Simulation summary

With r2SCAN, we obtain for HfTi3N4 (space group Pm-3m) a maximum phonon frequency of 729 cm⁻¹, a centroid of the phonon DOS of 364 cm⁻¹, a Debye temperature from the mean phonon frequency of 697 K, a widest gap in the phonon density of states of 160 cm⁻¹, a zero-point energy (ZPE) of 67.6 meV per atom and an isochoric specific heat capacity (298 K) of 0.402 J g⁻¹ K⁻¹.
With r2SCAN, we obtain for SrPdAsO6 (space group P312) (remark: may be too low, without LO-TO splitting) a maximum phonon frequency of 694 cm⁻¹.
Calculations on C$_{6}$H$_{6}$Li$_{2}$O$_{6}$ (space group C2/m, #12) with r2SCAN+rVV10 yield a maximum phonon frequency of 3567 cm⁻¹, a maximum longitudinal phonon frequency at the Gamma point of 3567 cm⁻¹, a centroid of the phonon DOS of 944 cm⁻¹, a Debye temperature from the mean phonon frequency of 1811 K, a widest gap in the phonon density of states of 1466 cm⁻¹ and a zero-point energy (ZPE) of 175.6 meV per atom.
With r2SCAN, we obtain for Fr$_{4}$RbHg$_{3}$F$_{12}$ (space group Im$\bar{3}$m, #229) (remark: may be too low, without LO-TO splitting) a maximum phonon frequency of 488 cm⁻¹.
Calculations on Na2GeTeO6 (space group P-31c) with r2SCAN yield a maximum phonon frequency of 728 cm⁻¹, a maximum longitudinal phonon frequency at the Gamma point of 728 cm⁻¹, a centroid of the phonon DOS of 385 cm⁻¹, a Debye temperature from the mean phonon frequency of 738 K, a widest gap in the phonon density of states of 53 cm⁻¹ and a zero-point energy (ZPE) of 71.5 meV per atom.
With r2SCAN, we obtain for KGaPH (space group P3m1, #156) a maximum phonon frequency of 1700 cm⁻¹, a maximum longitudinal phonon frequency at the Gamma point of 1699 cm⁻¹, a centroid of the phonon DOS of 399 cm⁻¹, a Debye temperature from the mean phonon frequency of 765 K, a widest gap in the phonon density of states of 777 cm⁻¹ and a zero-point energy (ZPE) of 74.1 meV per atom.
With r2SCAN, we obtain for BaSb$_{2}$B$_{2}$O$_{7}$ (space group R32, #155) a maximum phonon frequency of 1048 cm⁻¹, a maximum longitudinal phonon frequency at the Gamma point of 1048 cm⁻¹, a centroid of the phonon DOS of 451 cm⁻¹, a Debye temperature from the mean phonon frequency of 865 K, a widest gap in the phonon density of states of 92 cm⁻¹ and a zero-point energy (ZPE) of 83.9 meV per atom.
With r2SCAN, we obtain for ordered Ge$_{0.5}$Si$_{0.5}$ (space group P$\bar{3}$m1, #164) a maximum phonon frequency of 490 cm⁻¹, a centroid of the phonon DOS of 262 cm⁻¹, a Debye temperature from the mean phonon frequency of 502 K, a widest gap in the phonon density of states of 50 cm⁻¹, a zero-point energy (ZPE) of 48.6 meV per atom and an isochoric specific heat capacity (298 K) of 0.425 J g⁻¹ K⁻¹.
Calculations on CsAgO (space group I4/mmm, #139) with r2SCAN+rVV10 yield a maximum phonon frequency of 545 cm⁻¹, a maximum longitudinal phonon frequency at the Gamma point of 545 cm⁻¹, a centroid of the phonon DOS of 180 cm⁻¹, a Debye temperature from the mean phonon frequency of 346 K, a widest gap in the phonon density of states of 162 cm⁻¹ and a zero-point energy (ZPE) of 33.5 meV per atom.
With r2SCAN, we obtain for NaBa$_{2}$AgO$_{4}$ (space group P4/mmm, #123) a maximum phonon frequency of 598 cm⁻¹, a maximum longitudinal phonon frequency at the Gamma point of 596 cm⁻¹, a centroid of the phonon DOS of 245 cm⁻¹, a Debye temperature from the mean phonon frequency of 471 K, a widest gap in the phonon density of states of 48 cm⁻¹ and a zero-point energy (ZPE) of 45.6 meV per atom.
With r2SCAN, we obtain for Gd2Ru2O7 (space group Fd-3m) (remark: may be too low, without LO-TO splitting) a maximum phonon frequency of 691 cm⁻¹.
With r2SCAN+rVV10, we obtain for orthorhombic SiP$_{2}$ (space group Pbam, #55) a maximum phonon frequency of 540 cm⁻¹, a centroid of the phonon DOS of 315 cm⁻¹, a Debye temperature from the mean phonon frequency of 604 K, a widest gap in the phonon density of states of 38 cm⁻¹, a zero-point energy (ZPE) of 58.6 meV per atom and an isochoric specific heat capacity (298 K) of 0.672 J g⁻¹ K⁻¹.
Calculations on defect chalcopyrite HgIn$_{2}$Te$_{4}$ with r2SCAN+rVV10 yield a maximum phonon frequency of 184 cm⁻¹, a maximum longitudinal phonon frequency at the Gamma point of 184 cm⁻¹, a centroid of the phonon DOS of 100 cm⁻¹, a Debye temperature from the mean phonon frequency of 192 K, a widest gap in the phonon density of states of 14 cm⁻¹ and a zero-point energy (ZPE) of 18.6 meV per atom.
Calculations on SiSe2 (space group P21/c) with r2SCAN+rVV10 yield a maximum phonon frequency of 508 cm⁻¹, a centroid of the phonon DOS of 218 cm⁻¹, a Debye temperature from the mean phonon frequency of 418 K, a widest gap in the phonon density of states of 100 cm⁻¹, a zero-point energy (ZPE) of 40.6 meV per atom and an isochoric specific heat capacity (298 K) of 0.355 J g⁻¹ K⁻¹.
Calculations on ordered Mg$_{0.5}$Cd$_{0.5}$S (space group I4$_{1}$/amd, #141) with r2SCAN yield a maximum phonon frequency of 359 cm⁻¹, a maximum longitudinal phonon frequency at the Gamma point of 359 cm⁻¹, a centroid of the phonon DOS of 180 cm⁻¹, a Debye temperature from the mean phonon frequency of 345 K, a widest gap in the phonon density of states of 0 cm⁻¹ and a zero-point energy (ZPE) of 33.5 meV per atom.
With r2SCAN+rVV10, we obtain for AuSb$_{2}$H$_{4}$F$_{16}$ (space group P$\bar{1}$, #2) a maximum phonon frequency of 3336 cm⁻¹, a maximum longitudinal phonon frequency at the Gamma point of 3336 cm⁻¹, a centroid of the phonon DOS of 498 cm⁻¹, a Debye temperature from the mean phonon frequency of 956 K, a widest gap in the phonon density of states of 1287 cm⁻¹ and a zero-point energy (ZPE) of 92.7 meV per atom.
With r2SCAN+U+rVV10, we obtain for Mo2O5 (space group Pmmn) a maximum phonon frequency of 1043 cm⁻¹, a maximum longitudinal phonon frequency at the Gamma point of 1029 cm⁻¹, a centroid of the phonon DOS of 399 cm⁻¹, a Debye temperature from the mean phonon frequency of 765 K, a widest gap in the phonon density of states of 47 cm⁻¹ and a zero-point energy (ZPE) of 74.1 meV per atom.
Calculations on Gd$_{3}$InN (space group Pm$\bar{3}$m, #221) with r2SCAN yield a maximum phonon frequency of 377 cm⁻¹, a centroid of the phonon DOS of 149 cm⁻¹, a Debye temperature from the mean phonon frequency of 286 K, a widest gap in the phonon density of states of 140 cm⁻¹, a zero-point energy (ZPE) of 27.8 meV per atom and an isochoric specific heat capacity (298 K) of 0.196 J g⁻¹ K⁻¹.
With r2SCAN+U, we obtain for NiCr$_{3}$(SO$_{4}$)$_{6}$ (space group R3, #146) (remark: may be too low, without LO-TO splitting) a maximum phonon frequency of 1264 cm⁻¹.
Calculations on Cr$_{3}$MoSe$_{8}$ (space group Pm, #6) with r2SCAN+rVV10 (remark: may be too low, without LO-TO splitting) yield a maximum phonon frequency of 349 cm⁻¹.
Calculations on MoAl5 (space group P6322) with r2SCAN yield a maximum phonon frequency of 420 cm⁻¹, a centroid of the phonon DOS of 262 cm⁻¹, a Debye temperature from the mean phonon frequency of 502 K, a widest gap in the phonon density of states of 0 cm⁻¹, a zero-point energy (ZPE) of 48.7 meV per atom and an isochoric specific heat capacity (298 K) of 0.564 J g⁻¹ K⁻¹.
Calculations on YbClF (space group P4/nmm, #129) with r2SCAN yield a maximum phonon frequency of 382 cm⁻¹, a maximum longitudinal phonon frequency at the Gamma point of 381 cm⁻¹, a centroid of the phonon DOS of 181 cm⁻¹, a Debye temperature from the mean phonon frequency of 347 K, a widest gap in the phonon density of states of 0 cm⁻¹ and a zero-point energy (ZPE) of 33.6 meV per atom.
Calculations on FeIn$_{2}$S$_{4}$ (space group I$\bar{4}$2m, #121) with r2SCAN+rVV10 yield a maximum phonon frequency of 347 cm⁻¹, a maximum longitudinal phonon frequency at the Gamma point of 347 cm⁻¹, a centroid of the phonon DOS of 202 cm⁻¹, a Debye temperature from the mean phonon frequency of 388 K, a widest gap in the phonon density of states of 50 cm⁻¹ and a zero-point energy (ZPE) of 37.6 meV per atom.
With r2SCAN, we obtain for RuOF$_{3}$ (space group P2$_{1}$2$_{1}$2$_{1}$, #19) a maximum phonon frequency of 864 cm⁻¹, a maximum longitudinal phonon frequency at the Gamma point of 864 cm⁻¹, a centroid of the phonon DOS of 358 cm⁻¹, a Debye temperature from the mean phonon frequency of 686 K, a widest gap in the phonon density of states of 95 cm⁻¹ and a zero-point energy (ZPE) of 66.5 meV per atom.
Calculations on C$_{4}$H$_{5}$FO$_{2}$ (space group P2$_{1}$/c, #14) with r2SCAN+rVV10 yield a maximum phonon frequency of 3400 cm⁻¹, a centroid of the phonon DOS of 1084 cm⁻¹, a Debye temperature from the mean phonon frequency of 2079 K, a widest gap in the phonon density of states of 1276 cm⁻¹, a zero-point energy (ZPE) of 201.6 meV per atom and an isochoric specific heat capacity (298 K) of 1.19 J g⁻¹ K⁻¹.
With r2SCAN, we obtain for CuMg(SeO$_{4}$)$_{2}$ (space group P2$_{1}$/c, #14) a maximum phonon frequency of 976 cm⁻¹, a maximum longitudinal phonon frequency at the Gamma point of 976 cm⁻¹, a centroid of the phonon DOS of 408 cm⁻¹, a Debye temperature from the mean phonon frequency of 783 K, a widest gap in the phonon density of states of 194 cm⁻¹ and a zero-point energy (ZPE) of 75.9 meV per atom.
Calculations on Ba3In2P4 (space group C2/c) with r2SCAN+rVV10 yield a maximum phonon frequency of 331 cm⁻¹, a maximum longitudinal phonon frequency at the Gamma point of 331 cm⁻¹, a centroid of the phonon DOS of 153 cm⁻¹, a Debye temperature from the mean phonon frequency of 294 K, a widest gap in the phonon density of states of 17 cm⁻¹ and a zero-point energy (ZPE) of 28.5 meV per atom.
With r2SCAN+rVV10, we obtain for VSbSe3 (space group Pnma) a maximum phonon frequency of 318 cm⁻¹, a maximum longitudinal phonon frequency at the Gamma point of 318 cm⁻¹, a centroid of the phonon DOS of 153 cm⁻¹, a Debye temperature from the mean phonon frequency of 294 K, a widest gap in the phonon density of states of 51 cm⁻¹ and a zero-point energy (ZPE) of 28.5 meV per atom.
Calculations on Zr$_{4}$Al$_{3}$ (space group P6/mmm, #191) with r2SCAN yield a maximum phonon frequency of 388 cm⁻¹, a centroid of the phonon DOS of 202 cm⁻¹, a Debye temperature from the mean phonon frequency of 387 K, a widest gap in the phonon density of states of 0 cm⁻¹, a zero-point energy (ZPE) of 37.5 meV per atom and an isochoric specific heat capacity (298 K) of 0.359 J g⁻¹ K⁻¹.
Calculations on CaGeSeO$_{6}$ (space group P$\bar{3}$1c, #163) with r2SCAN yield a maximum phonon frequency of 769 cm⁻¹, a maximum longitudinal phonon frequency at the Gamma point of 769 cm⁻¹, a centroid of the phonon DOS of 427 cm⁻¹, a Debye temperature from the mean phonon frequency of 819 K, a widest gap in the phonon density of states of 36 cm⁻¹ and a zero-point energy (ZPE) of 79.4 meV per atom.
With r2SCAN+U+rVV10, we obtain for low-temperature CrI$_{3}$ a maximum phonon frequency of 256 cm⁻¹, a maximum longitudinal phonon frequency at the Gamma point of 254 cm⁻¹, a centroid of the phonon DOS of 119 cm⁻¹, a Debye temperature from the mean phonon frequency of 228 K, a widest gap in the phonon density of states of 82 cm⁻¹ and a zero-point energy (ZPE) of 22.1 meV per atom.
With r2SCAN, we obtain for MgMoN$_{2}$ (space group P6$_{3}$/mmc, #194) a maximum phonon frequency of 798 cm⁻¹, a maximum longitudinal phonon frequency at the Gamma point of 798 cm⁻¹, a centroid of the phonon DOS of 456 cm⁻¹, a Debye temperature from the mean phonon frequency of 874 K, a widest gap in the phonon density of states of 55 cm⁻¹ and a zero-point energy (ZPE) of 84.8 meV per atom.